According to r2SCAN, Cd7CoCr22S40 (C2) has an energy of formation of -1.00 eV/atom.
At the r2SCAN+rVV10 level, AlTaWO7 (C2) (NSP calculation) shows a volume of 10.7 Å³/atom.
According to r2SCAN+rVV10, RuNb2O7 (P21212) has a largest atomic moment of 1.11 μB, a magnetisation of 0.00 T and a size of the spin polarisation at Fermi level of 0.00 %.
According to r2SCAN, CoPdS2 (C2) has a largest atomic moment of 2.06 μB, a magnetisation of 0.00 T, a size of the spin polarisation at Fermi level of 0.00 % and a lead of parallel spins over the best other order of -83.9 meV per magnetic atom.
According to r2SCAN, ThHf2Fe9 (R-3m) has a largest atomic moment of 2.62 μB, a magnetisation of 1.21 T, a size of the spin polarisation at Fermi level of 27 % and a lead of parallel spins over the best other order of 97 meV per magnetic atom.
According to r2SCAN+rVV10, NbCo2As3 (P21/c) has a volume of 15.2 Å³/atom.
At the r2SCAN level, ScW (R-3m) shows a density of 9.80 g/cm³, an energy above competing phases of 195 meV/atom, a cohesive energy of 5.80 eV/atom and a states at Fermi level of 1.21 per eV per atom.
According to r2SCAN, Fe5Co3Al20 (Amm2) has a shear modulus of 86 GPa and a Young's modulus of 210 GPa.